Ge2SnClF7 in Cm | vdW-DF-cx | ΔH_mix relative to Ge2SnF8 (C2/m) and Ge2SnCl8 (C2/m): 25.33 meV/atom